| crystal | symmetry | system | method | calculated lowest direct bandgap [eV] |
|---|---|---|---|---|
| YScO3 | R32, No. 155 | - | DFT-LDA | 4.347 |
| HfCl4 | P2/c | -1.5% biaxial strain in the (001) plane | DFT-LDA | 3.784 |